DFT results

r2SCAN+rVV10 gives Co2 Ni1 W1 [I4/mmm, No. 139] a density of states within about 0.4 eV of the Fermi level of 1.048 states/eV per atom.
SevenNet-0 (machine-learned potential) gives Mn1 Pd6 Ti1 Zn8 [I4/mmm, No. 139] a volume of 14.5 Å³/atom.
DFT (LDA) gives Mg1 Se1 Te4 Zn4 [Cm, No. 8] a hole mass (harmonic mean over directions) of 0.205 m_e.
HISS predicts that K1 O2 Tl1 [R-3m, No. 166] has a computed band gap of 2.77 eV.
SOGGA predicts that a neutral Rh-on-Sn antisite (4-fold site) in SrRh2Sn2 [P4/nmm] (30-atom cell) has a density of states within about 0.4 eV of the Fermi level of 0.615 states/eV per atom.
DFT (LDA) predicts that Ge1 Si5 V2 W1 [C2, No. 5] (remark: doubtful: it includes the strain energy of another functional's geometry) has an energy of mixing from V2WSi6 and V2WGe6 in the C222 structure of 17.15 meV/atom.
HSE06+D3(BJ) predicts that P substituting for Se (site 3 of 3) in TiSe3 [P21/m] (1 in 24) has a substitution energy of 1.85 eV.
DFT-HSE06 predicts that a neutral palladium antisite on the tin site (site 5 of 5) in Au2 Cu4 Pd1 Sn5 [P3m1, No. 156] (simulation box of 36 atoms) has a density of states within about 0.4 eV of the Fermi level of 0.331 states/eV per atom.
DFT-PBEsol gives Mn1 Pt2 Sc1 [I4/mmm, No. 139] a volume of 15.5 Å³/atom.
vdW-DF-cx gives a neutral vacancy on the calcium sublattice in Ca1 Ga1 Sc1 [P4/nmm, No. 129] (24-atom supercell, elemental reference states) (remark: doubtful: it includes the strain energy of another functional's geometry) a formation energy of 2.71 eV.
DFT-HSE06 predicts that indium at the zinc position in Au1 Zn1 Zr2 [I4/mmm, No. 139] (site fraction 1/8) has a substitution energy of -0.37 eV.
WC predicts that a (010) slab of Ba3 Ga2 Ge2 [Immm, No. 71] (12.4 Å thick film) has a work function of 2.05 eV.
DFT-HSE06 predicts that a neutral vacancy on the tellurium sublattice (site 6 of 7) in Cd3 Te7 Zn4 [R3m, No. 160] (42-atom supercell, elemental reference states) (remark: doubtful: it includes the strain energy of another functional's geometry) has a formation energy of 2.65 eV.
DFT (LDA) gives bismuth at the hafnium position in β-HfMo2O8 (site fraction 1/4) (remark: doubtful: it includes the strain energy of another functional's geometry) a substitution energy of 9.08 eV.
DFT-PBEsol predicts that the (11-20) surface of AgBr3 [R-3m] (12.5 Å film) has a computed band gap of 0.33 eV.
DFT-HSE06 predicts that a (100) slab of Al1 Ga2 In2 N5 [C2, No. 5] (7.4 Å thick film) has a computed band gap of 1.27 eV.